{"compound": "NaPSSe2", "space_group": "Immm", "method": "DFT-r2SCAN", "effective mass of electrons [m0]": 0.58}